Crystal	Symmetry	Functional	Result
ScRu3B4	Cmcm	r²SCAN	ρ × λ (worst axis) 82.5 ×10⁻¹⁶ Ω m²
FePd3Pt2	P21/m	r²SCAN	ρ × λ (worst axis) 20.1 ×10⁻¹⁶ Ω m²; transport spin polarization P_t 28 %
Ag8Ga2Al3	C2/m	r²SCAN	ρ × λ (worst axis) 20.5 ×10⁻¹⁶ Ω m²
Cu2AlSe2S	Cc	r²SCAN	ρ × λ (worst axis) 37.4 ×10⁻¹⁶ Ω m²
Ca2AuGe	P21/m	r²SCAN	ρ × λ (worst axis) 69.1 ×10⁻¹⁶ Ω m²
TlAuS2	P4/mbm	r2SCAN+rVV10	ρ × λ (worst axis) 612 ×10⁻¹⁶ Ω m²
La2NiAu3Ga4	P-4m2	r²SCAN	ρ × λ (worst axis) 39.4 ×10⁻¹⁶ Ω m²
Sc2ZrTiN4	P2/m	r²SCAN	ρ × λ (worst axis) 12.1 ×10⁻¹⁶ Ω m²
Ca5LaPt6	Cmmm	r²SCAN	ρ × λ (worst axis) 28.1 ×10⁻¹⁶ Ω m²
Ba3IrO7	P4/mbm	r²SCAN	ρ × λ (worst axis) 87.5 ×10⁻¹⁶ Ω m²; transport spin polarization P_t 100 %
Ti2W2Rh	I4/mmm	r²SCAN	ρ × λ (worst axis) 57.4 ×10⁻¹⁶ Ω m²
Sc8Co2Sn	C2/m	r²SCAN	ρ × λ (worst axis) 74.6 ×10⁻¹⁶ Ω m²